Relaxed structures from a DFT study of the aqueous cleavage of the Al-O bond of AlF2(H2O)-OAl(OH)2(H2O) (a cluster model of Al2O3) by HCl; 3 further explicit waters, its parts already together

They can include metastable forms and fragments. Learned potentials proposed many of the starting structures.

An intermediate (2 Al, 1 Cl, 2 F, 13 H and 8 O atoms, singlet), relaxed in B3LYP-D4 in a continuum of water:
26
pbc="F F F"
O 2.805 0.574 -2.062
Al 1.371 -0.006 -1.233
O 0.414 -1.453 -1.653
O 2.432 -1.103 0.056
O 0.648 0.762 0.265
Al -0.43 0.047 1.663
O -1.153 -1.36 0.436
F -1.842 1.033 1.211
F 0.825 -1.155 2.076
Cl 0.326 1.614 3.207
O 0.284 1.15 -2.387
O -2.076 1.682 -1.372
O -1.588 -0.812 3.045
H 3.655 0.264 -1.724
H -0.605 -1.498 -0.406
H 1.927 -1.254 0.901
H 2.737 -1.97 -0.254
H -2.052 -1.157 0.134
H -0.139 -1.378 -2.442
H 0.498 1.714 0.177
H 0.683 1.98 -2.691
H -2.031 1.433 -0.417
H -0.639 1.368 -2.04
H -2.787 1.139 -1.746
H -1.13 -1.399 3.669
H -2.134 -0.217 3.586

The products' complex (2 Al, 1 Cl, 2 F, 13 H and 8 O atoms, singlet), relaxed in B3LYP-D4 in a continuum of water:
26
pbc="F F F"
O 2.444 -0.756 -3.042
Al 1.24 -0.256 -1.899
O -0.399 -0.484 -2.485
O 1.339 -1.28 -0.37
O 1.35 1.364 -1.22
Al -1.728 0.461 1.159
O -2.085 0.477 -0.759
F -2.816 1.83 1.294
F -0.865 -1.08 0.875
Cl -1.194 0.446 3.435
O -3.337 -0.696 1.436
O 3.312 -0.735 1.257
O -0.161 1.565 0.862
H 3.378 -0.645 -2.819
H -0.66 -1.335 -2.863
H 0.489 -1.255 0.167
H 2.099 -1.1 0.27
H -2.433 1.305 -1.12
H -1.451 0.08 -1.445
H 1.302 2.13 -1.809
H -3.187 -1.592 1.78
H -4.055 -0.312 1.966
H 3.429 -1.377 1.976
H 3.134 0.108 1.705
H 0.435 1.631 1.625
H 0.421 1.508 0.025

The reactants' complex (2 Al, 1 Cl, 2 F, 13 H and 8 O atoms, singlet), relaxed in B3LYP-D4 in a continuum of water:
26
pbc="F F F"
O 0.122 2.373 0.25
Al 0.223 1.319 -1.188
O 0.446 1.809 -2.859
O -1.751 1.339 -1.357
O 0.027 -0.411 -0.599
Al -0.914 -1.136 0.89
O -0.592 0.505 1.89
F -2.461 -0.516 0.234
F -1.626 -1.914 2.287
Cl 3.379 -0.263 1.288
O -1.178 -2.817 -0.15
O 2.177 1.193 -1.058
O 0.819 -1.851 1.48
H 0.954 2.767 0.549
H -0.359 1.94 -3.376
H -2.193 0.676 -0.753
H -2.199 2.19 -1.232
H -0.325 1.325 1.347
H -1.297 0.774 2.5
H 0.755 -0.984 -0.882
H -0.757 -3.624 0.191
H -0.977 -2.79 -1.101
H 2.594 0.71 -0.283
H 2.669 0.936 -1.854
H 1.659 -1.306 1.418
H 0.803 -2.243 2.368
